Calculated properties

When PdFe2Co (P3m1) is calculated with MACE-MPA-0 (machine-learned potential) (remark: without LO-TO splitting), the highest-frequency Γ mode without LO–TO splitting is 222 cm^-1.
When MoWO$_{5}$ (I4mm) is calculated with DFT (LDA), the mean atomic volume is 17.3 Å³ per atom.
We ran MACE-MPA-0 (machine-learned potential) on In$_{7}$P$_{5}$As$_{2}$ (R3m) and found that its min. optical phonon freq. at Γ (imag. as negative) is 27.31 cm^-1.
We ran DFT-PBEsol on ZnCNi3 (Pm-3m) (+3% biaxial strain in the (001) plane) and found that its electronic density of states near the Fermi level (within about 0.2 eV) is 0.813 states/eV per atom, its strain-induced change in total energy is 23.21 meV per atom and its average in-plane stress (tensile positive) is 11.31 GPa.
When NaLi3C2O6 (C2/m) (at 8 GPa) is calculated with SevenNet-l3i5 (machine-learned potential), the mean atomic volume is 8.8 Å³ per atom.
We ran DFT-r2SCAN on Pd$_{2}$AuNiGe$_{2}$ (P-6m2) and found that its calculated energy gap is 0.00 eV.
When Ga$_{4}$TeSe$_{3}$ (P3m1) ([0001] axis strained uniaxially by -0.5%) is calculated with SevenNet-0+D3(BJ) (machine-learned potential), the min. optical phonon freq. at Γ (imag. as negative) is 19.52 cm^-1.
When SnGeSeTe (Pmc2$_{1}$) (-1% isotropic strain within the (100) plane) is calculated with HSE03, the calculated minimum direct band gap is 0.861 eV.